First-principles data

According to r²SCAN+rVV10, a surface Si atom (bonded to F and 2 Si, and to O of the adsorbate; 1.4 Å below the adsorbate-free surface's top heavy atom) beside reacted CoCp(CO)2 (inserted into a surface Si-Si bond) on Si(100)-(2×1) with the dangling bond of every dimer atom saturated by one F (adsorbate coverage of 0.85 per nm²) (remark: other products may be lower) has an internuclear distance of the silicon-fluorine bond of 1.60 Å, a smallest bonded Si–Si distance of 2.32 Å, a max. Si-Si bond distance of 2.36 Å and a substrate–adsorbate bond distance d(Si–O) of 1.64 Å.
At the r²SCAN+rVV10 level, a Si atom (in C2H6FSi; bonded to F and 2 C, and to O of the surface) of reacted SiMe3F (split into C2H6FSi (on Al and O) and CH3 (on Al)) on pristine α-Al$_{2}$O$_{3}$(0001) (adsorbate coverage of 0.73 per nm²) (remark: other products may be lower) shows an internuclear distance of the silicon-fluorine bond of 1.74 Å, an internuclear distance of the silicon-carbon bond of 1.85 Å, a Si–O bond length to the surface of 1.66 Å and a perpendicular height above the outermost heavy atom of the adsorbate-free substrate of 1.9 Å.
According to r²SCAN+rVV10, a Si atom (bonded to 2 F, and to Co and Si of the surface) of intact adsorbed SiF2 on clean CoSi$_{2}$(111) with the surface stacking sequence Si/Co/Si (adsorbate coverage of 0.91 per nm²) has an internuclear distance of the silicon-fluorine bond of 1.59 Å, a Si–Co bond length to the surface of 2.16 Å, a length of the Si–Si bond to the surface of 2.40 Å and a perpendicular height above the outermost heavy atom of the adsorbate-free substrate of 1.6 Å.
According to r²SCAN+rVV10, a surface Si atom (bonded to F and 3 O, and to N of the adsorbate; 1.4 Å below the adsorbate-free surface's top heavy atom) beside intact adsorbed pyridine on am-SiO$_{2}$ with a surface F concentration of 4.1 at./nm² (adsorbate coverage of 0.69 per nm²) (remark: one small patch, and a learned potential made the glass; the surface is metastable, as it has a lower form) has an internuclear distance of the silicon-fluorine bond of 1.60 Å, a smallest bonded Si–O distance of 1.66 Å, a length of the longest silicon–oxygen bond of 1.67 Å and a substrate–adsorbate bond distance d(Si–N) of 2.09 Å.